* TiTaCo6 (P4/mmm): SCAN (remark: doubtful: it includes the strain energy of another functional's geometry) enthalpy of formation -0.14 eV/atom
* Na3AsTe4 (P-421c): DFT (PBE) enthalpy of formation -0.48 eV/atom
* orthorhombic Pb3ZrTi2O9 (Pmm2, #25): DFT (r2SCAN) enthalpy of formation -2.63 eV/atom
* VSiC2 (Pm): DFT (PBE) (remark: doubtful: it includes the strain energy of another functional's geometry) enthalpy of formation -0.10 eV/atom
* hexagonal K2VCS (P-6m2, #187): DFT (PBE) enthalpy of formation 0.18 eV/atom
* α-Mg3Bi2 (P-3m1): PET-OMAD-S (machine-learned potential) enthalpy of formation -0.24 eV/atom; vs observed: formation enthalpy = -0.317 eV/atom
* tetragonal YNbO4 (P-4m2, #115): DFT (PBE) enthalpy of formation -2.95 eV/atom
* orthorhombic ScAlB4 (Pmmm, #47): PET-OMat-S (machine-learned potential) enthalpy of formation -0.46 eV/atom
* hexagonal VMoB4 (P-6m2, #187): DFT (PBEsol) enthalpy of formation -0.58 eV/atom
* triclinic BiNbO4 (P-1, #2): DFT (r2SCAN) enthalpy of formation -2.30 eV/atom
* TaMoSe3Te (P3m1): DFT (LDA) (remark: doubtful: it includes the strain energy of another functional's geometry) enthalpy of formation -0.61 eV/atom
* orthorhombic Ga3InP3Sb (Pmm2, #25): PBE+D2 (remark: doubtful: it includes the strain energy of another functional's geometry) enthalpy of formation -0.20 eV/atom
* orthorhombic Si4C3Ge (Amm2, #38): DFT (PBEsol) enthalpy of formation 0.18 eV/atom
* rhombohedral HfSiCSn (R3m, #160): DFT (PBE) (remark: doubtful: it includes the strain energy of another functional's geometry) enthalpy of formation 0.30 eV/atom
* rhombohedral CdMgSSe (R3m, #160): PET-OMat-S (machine-learned potential) enthalpy of formation -0.98 eV/atom
* trigonal MnPt2Ni9 (P-3m1, #164): DFT (PBE) (remark: doubtful: it includes the strain energy of another functional's geometry) enthalpy of formation -0.05 eV/atom
* Na2CaZrO4 (P-1): MACE-MPA-0+D3(BJ) (machine-learned potential) enthalpy of formation -2.86 eV/atom
* orthorhombic Ba2TiSnO6 (Amm2, #38): DFT (r2SCAN) (remark: doubtful: it includes the strain energy of another functional's geometry) enthalpy of formation -2.96 eV/atom
* C-type Sc2O3: DFT (LDA) (remark: doubtful: it includes the strain energy of another functional's geometry) enthalpy of formation -3.95 eV/atom; vs observed: formation enthalpy = -1908.6 kJ/mol (Mn2O3 type, 298 K)
* cubic ScBSF4 (F-43m, #216): SevenNet-0 (machine-learned potential) enthalpy of formation -2.26 eV/atom
* rhombohedral Li4Fe3CoSe8 (R-3m, #166): DFT (LDA) (remark: doubtful: it includes the strain energy of another functional's geometry) enthalpy of formation -0.61 eV/atom
* Sn4Ge9C3 (P3m1): DFT (PBE) (remark: doubtful: it includes the strain energy of another functional's geometry) enthalpy of formation 0.50 eV/atom
* tetragonal Cs2SnGeBr6 (P4/m, #83): DFT (PBE) (remark: doubtful: it includes the strain energy of another functional's geometry) enthalpy of formation -1.26 eV/atom
* monoclinic Mo3Ru3P2 (Pm, #6): DFT (PBE) (remark: doubtful: it includes the strain energy of another functional's geometry) enthalpy of formation -0.13 eV/atom
* rhombohedral Sn6SiC3 (R3m, #160): rev-vdW-DF2 enthalpy of formation 0.42 eV/atom
* trigonal Hg3SSe2 (P-3m1, #164): DFT (PBEsol) enthalpy of formation -0.08 eV/atom
* InLiMn2O4 (Pmm2): DFT (PBE) (remark: doubtful: it includes the strain energy of another functional's geometry) enthalpy of formation -1.55 eV/atom
* tetragonal KScRu2O6 (I-42m, #121): optB86b-vdW (remark: doubtful: it includes the strain energy of another functional's geometry) enthalpy of formation -1.78 eV/atom
* Al2PAs (P-4m2), P-4m2 order with 22% unlike pairs: r2SCAN+D3(BJ) (remark: doubtful: it includes the strain energy of another functional's geometry) enthalpy of formation -0.66 eV/atom
* In4P3As (P3m1): SevenNet-l3i5 (machine-learned potential) enthalpy of formation -0.22 eV/atom
* orthorhombic Ca3GeS (Imma, #74): DFT (PBEsol) enthalpy of formation -1.13 eV/atom
* SrV2C2 (P4mm), spins ferromagnetic: RPBE (remark: doubtful: it includes the strain energy of another functional's geometry) enthalpy of formation -0.15 eV/atom